DFT results

compound & space group & case & theory & remark & ionization potential [eV] & measured \\
\hline
Janus SnSSe & P3m1, trigonal & 2D sheet, 3-layer & HSE06@PBE & doubtful & 6.82 & - \\
indium monotelluride & - & 2D sheet & PBE+D3(BJ) & - & 5.07 & - \\
WMoN2 (11-20) surface & P3m1, trigonal & 5.8 Å thin film & PBEsol & - & 4.25 & - \\
disilicon dinitride oxide (110) surface & Cmc21, orthorhombic & 9.4 Å thin film & LDA & - & 7.17 & - \\
arsenic trioxide & P21/c, monoclinic & 2D sheet, 1-layer slab & LDA & - & 6.12 & - \\
CaMgC2N4 (010) surface & C2/m, monoclinic & 3.4 Å thin film & PBE & - & 5.68 & - \\
Ca2VN3 & C2/c & (001) surface, 5.7 Å film & PBE & - & 4.31 & - \\
Sn3S2Se4 & Cm, monoclinic & 2D sheet, 1-layer slab & r2SCAN & doubtful & 6.28 & - \\
H2Al2SO3 & - & neutral V_S defect in a sheet, 32 atoms/cell & vdW-DF-C09 & doubtful & 4.34 & - \\
Li2ZrMoO6 (11-20) surface & R-3, rhombohedral & 5.1 Å thin film & vdW-DF2 & - & 7.13 & - \\
BAlP2 (11-20) surface & R3m, rhombohedral & 3.5 Å thin film & HSE06 & - & 6.15 & - \\
α-GeTe & R3m & (11-20) surface, 4.2 Å film & LDA & - & 4.63 & - \\
MgZn2Te3 (11-20) surface & P3m1, trigonal & 4.4 Å thin film & PBE & - & 5.59 & - \\
wurtzite zinc sulfide (10-10) surface & P63mc, hexagonal & 10.0 Å thin film & PBE & - & 6.00 & ZnS (phase not stated): ionisation energy 7.5 eV (photothreshold) \\
InAlN2 (11-20) surface & P3m1, trigonal & 8.3 Å thin film & PBE & - & 5.25 & - \\
LaAsO3 (001) surface & P21/m, monoclinic & 12.1 Å thin film & PBE & - & 5.03 & - \\